First-principles data

ordered Ba₀.₅Sr₀.₅F₂ (P4/mmm, #123) was studied in PBE, where its volume equals 18 Å^3/atom.
ordered HgS₀.₇₅Se₀.₂₅ (P3m1, #156) was studied in SCAN, where its volume equals 27 Å^3/atom.
the Pt-Cu-Al compound PtCu₂Al₂ (R3m, #160) was studied in PBE, where its volume equals 14 Å^3/atom.
Within PET-OMat-S (machine-learned potential), Co₂GeS₂Se (P2₁, #4) is found to have a volume of 15 Å^3/atom.